{"formula": "CsBaCrF6", "sg": "Imma", "xc": "r2SCAN+U", "shortest Cr–F distance [Å]": 1.90, "shortest Ba–F distance [Å]": 2.51, "shortest Cs–F distance [Å]": 2.94}
{"formula": "Y4Rh9Si5", "sg": "R-3m", "xc": "r2SCAN", "volume per atom [A^3/atom]": 16.3}
{"formula": "terbium oxysulfide", "sg": "P-3m1", "xc": "r2SCAN", "volume per atom [A^3/atom]": 16.7}
{"formula": "Y3Zn9Si2", "sg": "Immm", "xc": "r2SCAN", "Y 4d orbital occupancy per atom": 2.8, "yttrium 4d band centre (filled states only, Fermi level at zero) [eV]": -2.23, "Zn 3d orbital occupancy per atom": 9.9, "zinc 3d band centre (filled states only, Fermi level at zero) [eV]": -7.63, "Si 3p orbital occupancy per atom": 3.8, "silicon 3p band centre (filled states only, Fermi level at zero) [eV]": -3.46}